Computed values

When monoclinic lead tin selenide (PbSn3Se4) (#6) is calculated with r²SCANh, the calculated band-gap energy is 1.00 eV. When the N_O defect (2-fold site) in orthorhombic BaO8Cl2 (#70) (1 out of 32) is calculated with r²SCAN, the total spin moment m_s of the cell is 1 Bohr magnetons and the maximum spin magnetic moment on a single atom is 0.488 Bohr magnetons. When cubic Co-Sn compound Co3Sn7 (#229) is calculated with GGA-PBEsol, the density of states within about 0.4 eV of the Fermi energy is 0.461 states/eV per atom. We ran GAM on a (11-20) slab of hexagonal La-Ir-Zn compound LaIrZn (#187) (film thickness 10.8 Å) and found that its work function Φ is 3.47 eV.